Formula & Symmetry & System & Functional & DMFT spectral gap in the paramagnetic state [eV] \\
\hline
Co6GaGe & P4/mmm, No. 123 & double counting: fixed, kelvin: 600 & r2SCAN+DMFT at 600 K with a fixed double counting, paramagnetic & 0.0 \\